First-principles data

When an In atom (bonded to 6 O; 3.33 Å from the defect) at interstitial H (charge +1; as a hydroxyl; nearest metals In at 2.6 Å, In at 2.6 Å, In at 2.8 Å, Ga at 3.3 Å and In at 3.3 Å) in amorphous form of InGaZnO4 is calculated with LAK on r2SCAN geometries (remark: such values missed their lab check, which had only other elements; a learned potential made the glass), the ¹¹⁵In quadrupolar coupling constant C_Q is -205 MHz. We ran r²SCAN on an In atom (bonded to 5 O; to 6 O without the defect; 2.31 Å from the defect) at an O vacancy (charge +2; the missing O was bonded to 2 In, 1 Ga and 1 Zn; nearest metals Zn at 1.9 Å, In at 2.3 Å, In at 2.5 Å, Ga at 2.5 Å and Ga at 3.6 Å) in amorphous InGaZnO_x (In/Ga/Zn molar ratio 10/1/1) (remark: such values missed their lab check, which had only other elements; a learned potential made the glass) and found that its ¹¹⁵In quadrupolar coupling constant C_Q is 319 MHz and its quadrupole asymmetry parameter η is 0.46. We ran LAK on r2SCAN geometries on an In atom (bonded to 6 O at 2.08 to 2.42 Å) in amorphous InGaZnO_x (In/Ga/Zn molar ratio 2/1/1) (pristine structure from quench run 2) (remark: such values missed their lab check, which had only other elements; a learned potential made the glass) and found that its ¹¹⁵In quadrupolar coupling constant C_Q is 282 MHz. When an In atom (bonded to 5 O; 3.88 Å from the defect) at an O vacancy holding one H (charge +1; as H on metal; the missing O was bonded to 3 In; nearest metals In at 2.2 Å, In at 2.2 Å, In at 2.3 Å, In at 3.8 Å and In at 3.8 Å) in amorphous form of In2O3 is calculated with r²SCAN (remark: such values missed their lab check, which had only other elements; a learned potential made the glass; the sign means little, as η is near 1), the ¹¹⁵In quadrupolar coupling constant C_Q is 89 MHz and the quadrupole asymmetry parameter η is 0.95. We ran LAK on r2SCAN geometries on an In atom (bonded to 6 O; 2.62 Å from the defect) at interstitial H (charge -1; as a hydroxyl; nearest metals In at 2.6 Å, In at 2.6 Å, In at 2.6 Å, In at 2.8 Å and In at 3.1 Å) in amorphous In-Ga oxide (In:Ga = 3:1) (remark: such values missed their lab check, which had only other elements; a learned potential made the glass; it may ionize in a larger cell; metals trap two of the electrons, and in HSE06 such forms are almost never as stable as charge +1; includes a lasting rearrangement of the glass) and found that its ¹¹⁵In quadrupolar coupling constant C_Q is -146 MHz. We ran HSE06 on r2SCAN geometries on an In atom (bonded to 4 O; 3.65 Å from the defect) at an O vacancy (charge +2; the missing O was bonded to 1 Ga and 3 Zn; nearest metals Ga at 1.8 Å, Zn at 2.0 Å, Zn at 2.2 Å, Zn at 2.7 Å and In at 3.6 Å) in amorphous InGaZnO_x (In/Ga/Zn molar ratio 2/1/2) (remark: such values missed their lab check, which had only other elements; a learned potential made the glass) and found that its ¹¹⁵In quadrupolar coupling constant C_Q is -191 MHz. We ran HSE06 on r2SCAN geometries on an In atom (bonded to 4 O; to 5 O without the defect; 2.50 Å from the defect) at an O vacancy (charge 0; the missing O was bonded to 1 In, 1 Ga and 2 Zn; nearest metals Ga at 1.4 Å, Zn at 1.4 Å, In at 2.5 Å, Zn at 2.7 Å and Zn at 3.4 Å) in amorphous InGaZnO_x (In/Ga/Zn molar ratio 1/3/2) (remark: such values missed their lab check, which had only other elements; a learned potential made the glass) and found that its ¹¹⁵In quadrupolar coupling constant C_Q is -234 MHz. When an In atom (bonded to 6 O; 2.66 Å from the defect) at interstitial H (charge +1; as a hydroxyl; nearest metals In at 2.7 Å, In at 2.7 Å, Ga at 2.8 Å, In at 2.8 Å and In at 2.9 Å) in In-Ga-O in the amorphous phase (In:Ga at. ratio 1:1) is calculated with LAK on r2SCAN geometries (remark: such values missed their lab check, which had only other elements; a learned potential made the glass; includes a lasting rearrangement of the glass), the ¹¹⁵In quadrupolar coupling constant C_Q is -220 MHz.